{"formula": "SiPS₂", "sg": "No. 10", "xc": "r2SCAN+rVV10", "remark": "the crystal is unstable", "energy to give off solid S [eV per S atom]": 0.63}